DFT results

formula; symmetry; system; method; remark; result
Pt(CH₃)₂ + SiH₂Cl₂ → PtH(SiHCl₂)(CH₃)₂ (gas phase, oxidative addition); -; -; collision-limit rate theory on PW6B95-D3(BJ)//ωB97X-D3(BJ); "the same calculation in ωB97M-V missed its lab check on rates; no saddle was found, and the real rate may be far lower; a species has a lower, rearranged form; may be far slower at low pressure; the bond is only partly broken in the product"; "log10 of the upper-bound bimolecular rate constant in cm³/(molecule·s) at 100 °C (high-pressure limit) -9.6; log10 of the upper-bound bimolecular rate constant in cm³/(molecule·s) at 200 °C (high-pressure limit) -9.5; log10 of the upper-bound bimolecular rate constant in cm³/(molecule·s) at 300 °C (high-pressure limit) -9.5; log10 of the upper-bound bimolecular rate constant in cm³/(molecule·s) at 400 °C (high-pressure limit) -9.5"
oxygen vacancy near the a-Al₂O₃/a-SiO₂ interface; -; 5.9 Å from interface 1 in a-SiO₂, coordinated by 2 Si; TASK; "one site in one model; shallow levels aren't counted"; "equilibrium charge state for E_F = E_VBM of a-Al₂O₃ 2 e; q(E_F = E_CBM), a-Al₂O₃ -2 e"
wurtzite Al₀.₇₅Sc₀.₂₅N alloyed with Ca and Zr at 2.08% and 2.08% of the cation sites, respectively; -; zero stress, one Al₃₄Sc₁₂ZrCaN₄₈ special quasirandom structure (SQS); DFT-LDA; not checked against measurements; "a 3.226 Å; c-axis lattice constant 4.960 Å"
dissociative electron attachment to gas-phase Ir(PF₃)₃ forming PF₃⁻ and Ir(PF₃)₂; -; -; r2SCAN-D4//ωB97X-D3(BJ); not checked against measurements; thermodynamic threshold (T = 0 K) 2.24 eV
gas-phase ion-pair dissociation e⁻ + CClI₃ → CI₃⁺ + Cl⁻ + e⁻; -; -; B2GP-PLYP-D3(BJ)//ωB97X-D3(BJ); not checked against measurements; thermodynamic threshold (T = 0 K) 6.61 eV
TaF₅ + H₂O₂ → Ta(OOH)F₄ + HF (gas-phase protonolysis); -; -; PW6B95-D3(BJ)//ωB97X-D3(BJ); the same calculation in ωB97M-V missed its lab check on transition metals' reaction enthalpies; ΔH_r(T = 298 K) 14.6 kJ mol⁻¹
oxygen vacancy in amorphous In–Ga–Zn–O (In:Ga:Zn = 2:1:2); -; independent structural model 2 with 161 atoms; DD-PBE0 + transition-state theory with r2SCAN prefactors; "a learned potential made the glass; not checked against measurements"; "activation energy for defect diffusion (charge +2, 100–400 °C) 1.40 eV; log10 of the diffusion prefactor in cm²/s (charge +2, 100 to 400 °C) -1.3"
tetragonal B₂Co₂Y; I4/mmm, No. 139; cell and coordinates from the r²SCAN meta-GGA; r²SCAN; -; Fermi velocity averaged over the Fermi surface 5.51 ×10⁵ m/s
B1 MgO; -; Hᵢ-Al(Mg) associate, net charge 0 e; r²SCAN; "such values missed their lab check, which had only other elements; the frozen core may make Mg's shifts 10 to 20% too large"; "initial-state E_B(defective) − E_B(pristine) for Mg 2p, averaged over 2 atoms 1.8 Å from the defect center 0.04 eV; Mg 2p binding energy shift relative to defect-free bulk in the initial-state approximation (single atom 2.8 Å from the defect centre) -0.07 eV; Mg 2p binding energy shift relative to defect-free bulk in the initial-state approximation (single atom 3.5 Å from the defect centre) 0.05 eV; Mg 2p binding energy shift relative to defect-free bulk in the initial-state approximation (single atom 4.5 Å from the defect centre) 0.00 eV; Mg 2p binding energy shift relative to defect-free bulk in the initial-state approximation (single atom 5.1 Å from the defect centre) -0.31 eV"
zinc-blende GaP; F-43m, No. 216; Si(Ga) defect; HSE; "not converged with the cell's size; this method missed its lab check on levels"; "zero-phonon line (ZPL) for hole capture at q = 0 2.09 eV; lattice relaxation energy for hole capture by the 0 charge state 0.23 eV; mean phonon energy ħω for hole capture at q = 0 38 meV; lower bound on the Huang–Rhys factor S for hole capture in charge state 0 6.0; classical barrier for nonradiative hole capture in charge state 0 3.79 eV; luminescence band maximum for radiative capture of a hole by the defect with charge 0 1.86 eV"
pristine m-ZrO₂(-111) after substitution of S for 3.0 O/nm²; -; reaction O(surface) + 1/2 S2(g) → S(surface) + 1/2 O2(g), 1.33 nm² surface cell; HSE06//r2SCAN+rVV10; not checked against measurements; mean energy of reaction for building up this coverage from zero 1.44 eV
isolated Ni atom on free-standing monolayer 1H-MoS₂ containing a tilt grain boundary of misorientation angle 21.8° made of 5- and 7-membered rings with S-S homoelemental bonds; -; -; r2SCAN+rVV10; this method missed its lab check; "E_ads at the most favorable site, referenced to the isolated atom, positive for binding 5.74 eV; ΔE_TS for atom permeation, referenced to the gas-phase atom -4.30 eV; most favourable site energy per Ni atom relative to bulk Ni -0.89 eV; transition-state energy for passing through the sheet, relative to bulk Ni 0.55 eV; energy at the most stable site relative to an adatom on the pristine sheet -2.46 eV; energy difference between the penetration transition state and an adatom on the pristine sheet, positive if the transition state is higher -1.02 eV"
low-density a-InGaZnO₄ (ρ = 5.24 g/cm³); -; "O atom (bonded to 1 In, 1 Ga and 1 Zn; 3.28 Å from the defect) at an O vacancy holding one H (charge -1; as H on metal; the missing O was bonded to 1 In, 1 Ga and 1 Zn; nearest metals Zn at 1.5 Å, Ga at 1.9 Å, In at 2.2 Å, Zn at 2.7 Å and In at 3.1 Å)"; r²SCAN; "not checked against measurements; a learned potential made the glass; metals trap two of the electrons, and in HSE06 such forms are almost never as stable as charge +1; without the cell's charged background, about 0.2 eV higher per unit of positive charge; with the core hole its sign may differ"; "O 1s binding energy shift without final-state effects, relative to the O average in the defect-free film 0.32 eV; initial-state O 1s core-level binding energy shift relative to the same atom in the defect-free structure -0.07 eV"
β-Si₃N₄ (0001) with surface densities of 6.0 nm⁻² for NH₂ and 6.0 nm⁻² for NH; -; "surface N atom (bonded to 2 H and Si, and to Si of the adsorbate; donating 2 H bonds to N; 0.1 Å below the adsorbate-free surface's top heavy atom) beside intact adsorbed Si2Cl6, at a coverage of 0.67/nm²"; r2SCAN ΔSCF on r2SCAN+rVV10 geometries; its lab check passed, but had no case like this; "N 1s core-level binding energy (CLBE, from the surface's pre-adsorption vacuum level, aligned to one measured peak) 403.23 eV; ΔE_B(N 1s) relative to the substrate line 2.81 eV; initial-state component of the N 1s binding energy shift with respect to the substrate line 2.44 eV; final-state (screening) contribution to the N 1s binding energy shift from the substrate line 0.37 eV"
O(2×1)/Mo(110) with threefold-hollow adsorption at θ_O = 0.5; -; N atom (bonded to 2 C and Zr, and to Mo of the surface) of intact adsorbed Zr(NMe2)4, at a coverage of 0.89/nm²; r2SCAN ΔSCF on r2SCAN+rVV10 geometries; "not checked against measurements; partly dissociated, with a bond stretched by over 18%"; "N 1s CLS vs. N bonded to 2 C and Zr in gaseous tetrakis(dimethylamido)zirconium(IV), aligned to the vacuum level by adding the adsorbate-free slab's work function 0.39 eV; initial-state part of the N 1s shift (relative to N bonded to 2 C and Zr in gaseous Zr(NMe2)4, after adding the adsorbate-free surface's work function) 2.49 eV; final-state (screening) part of the N 1s shift (relative to N bonded to 2 C and Zr in gaseous Zr(NMe2)4, after adding the adsorbate-free surface's work function) -2.10 eV"
orthorhombic Pb₅Rh₄; Fmmm, No. 69; structure optimized with r2SCAN, axes chosen so that c > b > a; r²SCAN; -; Fermi velocity averaged over the Fermi surface 4.73 ×10⁵ m/s